Simulation summary

We ran HSE06 on a tungsten substitutional on gallium (WGa) in wurtzite gallium(III) nitride (charge +2, spin 1/2, about Cs symmetry, nucleus: Ga with 4 N at 1.91 to 2.06 Å, 3.2 Å from the atom with the most spin, mean of 2 alike) (remark: the isotropic part lacks core polarization) and found that its principal ⁶⁹Ga hyperfine value (smallest in size) is 27.2 MHz, its principal ⁶⁹Ga hyperfine value (middle in size) is 27.7 MHz and its principal ⁶⁹Ga hyperfine value (largest in size) is 31.3 MHz.
When a tungsten substitutional on gallium (WGa) in beta-gallia (C2/m, #12) (charge +1, spin 1, on the Ga site with 6 O at a mean 2.00 Å, about C1 symmetry, nucleus: Ga with 4 O at 1.82 to 1.86 Å, 3.41 Å from the atom with the most spin) is calculated with HSE06 (remark: the isotropic part lacks core polarization), the principal ⁶⁹Ga hyperfine value (smallest in size) is 31.1 MHz, the principal ⁶⁹Ga hyperfine value (middle in size) is 31.3 MHz and the principal ⁶⁹Ga hyperfine value (largest in size) is 36.0 MHz.
We ran HSE06 on a tin substitutional on arsenic (SnAs) in ZB gallium(III) arsenide (charge 0, spin 1/2, about C1 symmetry, nucleus: Ga with 3 As at 2.43 to 2.45 Å and 1 Sn at 2.65 Å, 2.65 Å from the atom with the most spin) (remark: probably depends on the cell's size; sensitive to the k-mesh; the isotropic part lacks core polarization) and found that its principal ⁶⁹Ga hyperfine value (smallest in size) is 10.6 MHz, its principal ⁶⁹Ga hyperfine value (middle in size) is 12.0 MHz and its principal ⁶⁹Ga hyperfine value (largest in size) is 148 MHz.
When the hydrogen-tellurium pair (H$_\text{i}$–Te$_\text{P}$) in 3C-gallium(III) phosphide (charge +1, spin 1/2, about Cs symmetry, nucleus: Ga with 4 P at 2.36 to 2.62 Å, with the most spin) is calculated with HSE06 (remark: this charge is never the stable one; the isotropic part lacks core polarization), the principal ⁶⁹Ga hyperfine value (smallest in size) is 1150 MHz, the principal ⁶⁹Ga hyperfine value (middle in size) is 1151 MHz and the principal ⁶⁹Ga hyperfine value (largest in size) is 1347 MHz.